* La$_{2}$Mo$_{2}$C$_{3}$ (space group #12): r2SCAN meta-GGA states at the Fermi level 0.32 per eV per atom